crystal  symmetry  case  theory  remark  result
LiBaAs  P-6m2  -  rev-vdW-DF2  -  formation energy from the elements -0.98 eV atom⁻¹
Hg2AgBSe2S2  Pmn2_1  -  HSE06 hybrid DFT  -  volume per atom 22.4 Å^3/atom
NiSn  P63/mmc  -  WC  without LO-TO splitting  highest Γ-point phonon frequency 256 1/cm
MoKCs2Br6  Fm-3m  lattice fixed to that of Cs2KMoCl6  DD-r2SCANH  -  maximum local spin moment 2.384 μB
CdZn3S3Se  R3m  +3% shear strain between [0001] and [11-20]  vdW-DF-cx  -  theoretical direct gap Eg,dir 1.317 eV
GaCoPdTi  F-43m  -  DFT (PBEsol)  -  near-Fermi-level density of states (DOS, window half-width ≈ 0.2 eV) 0.900 states/eV per atom; average electron speed at the Fermi level 2.636 10⁵ m/s; spin polarisation of the electronic states near the Fermi level -11.13 %; maximum local spin moment 0.479 μB
Si6MoWCo4  I4/mmm  -  PBEsol+DMFT  -  largest paramagnetic-state d-shell local moment at long times 0.178 μB; largest instantaneous d-electron local moment 1.731 μB; mass enhancement m*/m 1.165
Ru4PtNi  Cmmm  -  DFT (PBEsol)  without LO-TO splitting  highest Γ-point phonon frequency 261 1/cm
MgRb2CsBr5  Immm  +1.5% isotropic strain within the (100) plane  r2SCAN+D3(BJ)  without LO-TO splitting  highest Γ-point phonon frequency 261 1/cm
RuSc6P2  P-62m  -  LDA (VWN)  -  near-Fermi-level density of states (DOS, window half-width ≈ 0.2 eV) 1.177 states/eV per atom
strontium silicofluoride (SrSiF6)  R-3  -  DFT (PBEsol)  doubtful: it relaxed to a cell whose proportions differ from the given one's by over 8%  volume per atom 16.0 Å^3/atom
MoSiC2  R3m  -  DFT-LDA  doubtful: it includes the strain energy of another functional's geometry  formation energy from the elements 0.30 eV atom⁻¹
TiSi4C5  I-4  +1.2% isotropic strain within the (001) plane  r2SCAN meta-GGA  -  (001) out-of-plane strain -1.072 %
CuAgSb  F-43m  -  HSE06 hybrid DFT  -  bulk modulus B 80 GPa
LaWN3  P21/m  on the lattice of YWN3  r2SCAN meta-GGA  -  low-frequency dielectric constant 22.3
Pt2Mo  Immm  -1.6% isotropic strain within the (100) plane  MEAM (force field)  without LO-TO splitting  highest Γ-point phonon frequency 245 1/cm
Ag2AuMg3  P4/mmm  -  PET-MAD-S 1.6 (machine-learned potential)  -  bulk modulus B 71 GPa
AgPdAl2  Fm-3m  -  r2SCAN meta-GGA  -  density 7.418 g/cm^3; average nearest-neighbour interatomic distance 2.692 Å; cell parameter a 6.216 Å; ⟨d⟩ from the Ag site to its 8 NNs 2.692 Å
AgLuMg2  F-43m  -  MS2  -  formation energy from the elements -0.13 eV atom⁻¹
Ni2Pt7  P-31m  -  DFT (PBEsol)  -  lowest Γ-point phonon frequency excluding acoustic modes (imaginary reported as negative) 67.16 1/cm
InLiK2Br2Cl4  P1  -  DFT (PBEsol)  -  electron effective mass 0.87 m_0
In4PAs2Sb  Pmm2  -  r2SCAN+rVV10  doubtful: it includes the strain energy of another functional's geometry  formation energy from the elements -0.29 eV atom⁻¹
Sb2Ti4O11  C2/m  -  r2SCAN meta-GGA  -  harmonic mean of the directional hole effective masses 2.435 m_0; max. Γ phonon freq. (computed cell) 924.7 1/cm
CoCaOS  Cmc2_1  -  HSE06 hybrid DFT  -  volume per atom 17.1 Å^3/atom